DFT results

AlB<sub>5</sub>N<sub>5</sub>P (P3m1), at 4 GPa; PBE+D3(BJ); change in volume: -8.389 %
Pb5STe4 (I4/mmm), at 2 GPa; DFT-PBEsol; change in volume: -3.872 %
ordered LiTa<sub>0.5</sub>Nb<sub>0.5</sub>O<sub>3</sub> (R-3), at 7.5 GPa; DFT-PBE; change in volume: -4.650 %
LiZn3B (P6/mmm), at 9 GPa; DFT-PBE; change in volume: -10.16 %
TiNbCSi (R3m), at 10 GPa; DFT-PBE; change in volume: -5.100 %
Cu<sub>3</sub>In<sub>2</sub>AlO<sub>6</sub> (C2/m), at 6 GPa; DFT-PBE; change in volume: -4.298 %
In<sub>2</sub>AlP<sub>2</sub>As (P3m1), at 3 GPa; DFT-r2SCAN; change in volume: -3.839 %
HfZr<sub>2</sub>NbO<sub>8</sub> (P-4m2), at 4 GPa; DFT-PBEsol; change in volume: -1.894 %
Ti<sub>2</sub>CS<sub>2</sub> (I4/mmm), at 8 GPa; PBE+D3(BJ); change in volume: -12.24 %
MgSnO2 (P4mm), at 2 GPa; PBE+D3(BJ); change in volume: -7.739 %
CaSrSn2O6 (P4/mmm), at 8 GPa; DFT-PBEsol; change in volume: -4.418 %
SrCo<sub>2</sub>ZrO<sub>6</sub> (P4/mmm), at 6 GPa; DFT-PBEsol; change in volume: -2.540 %
hexagonal NiSe (P63/mmc), at 2.5 GPa; DFT-r2SCAN; change in volume: -1.889 %
NbAl<sub>2</sub> (I4/mmm), at 6 GPa; DFT-PBEsol; change in volume: -4.145 %
CaMgOS (R3m), at 7.5 GPa; DFT-PBEsol; change in volume: -7.115 %
MoReSe4 (P-6m2), at 6 GPa; r2SCAN+D3(BJ); change in volume: -9.823 %
YTaO<sub>4</sub> (P-4m2), at 10 GPa; DFT-PBEsol; change in volume: -4.673 %
low quartz (SiO<sub>2</sub>), at 5 GPa; DFT-PBE; change in volume: -11.19 %
IrPt<sub>2</sub>NiSi<sub>2</sub> (R-3m), at 4 GPa; DFT (LDA); change in volume: -2.025 %
ordered Si<sub>3.5</sub>Ge<sub>0.5</sub>C<sub>3</sub> (R3m), at 6 GPa; rev-vdW-DF2; change in volume: -4.589 %
Ag<sub>2</sub>I<sub>3</sub> (R-3c), at 4.5 GPa; DFT-r2SCAN; change in volume: -10.39 %
ordered Mg<sub>0.25</sub>Cd<sub>0.25</sub>Zn<sub>0.5</sub>O (P3m1), at 8 GPa; DFT (LDA); change in volume: -5.070 %
IrCo<sub>2</sub> (P3m1), at 3 GPa; DFT-PBE; change in volume: -1.228 %
ordered WS<sub>1.75</sub>Se<sub>0.25</sub> (P3m1), at 0.5 GPa; PBE+D3(BJ); change in volume: -0.916 %
SnZrS<sub>2</sub> (R-3m), at 0.5 GPa; DFT-PBEsol; change in volume: -0.995 %
Ag4CuAl5 (P-6m2), at 4.5 GPa; DFT-PBEsol; change in volume: -3.661 %
MgSnPbBr<sub>6</sub> (P312), at 8 GPa; DFT-PBEsol; change in volume: -15.59 %
Ca2TiMnO6 (P4/mmm), at 8 GPa; DFT (LDA) (remark: not the ground state); change in volume: -3.486 %
SnReSe<sub>4</sub> (P3m1), at 1 GPa; rev-vdW-DF2; change in volume: -2.684 %
GeZnSSe (P-6m2), at 1.5 GPa; rev-vdW-DF2; change in volume: -5.915 %
Cd<sub>3</sub>B<sub>2</sub>Pb<sub>3</sub>C<sub>2</sub> (P-6m2), at 12 GPa; DFT-PBE; change in volume: -12.54 %
HfVCSi (R3m), at 20 GPa; DFT-PBEsol; change in volume: -8.847 %